Computed values

| Formula | System | Functional | Remark | Segregation energy from a substitutional site in bulk Cu (negative if bound) (most stable site) [eV] |
|---|---|---|---|---|
| In at the Σ5 (001) twist grain boundary in fcc Cu | one solute atom per 0.64 nm² | r2SCAN | this method missed its lab check | -0.71 |